DFT results

* gaseous [(MgBr2)2]⁻, doublet, rearranged, anion of: magnesium dibromide dimer: ωB97X-D3(BJ) d(Mg–Mg) 2.963 Å, shortest Mg–Br distance 2.394 Å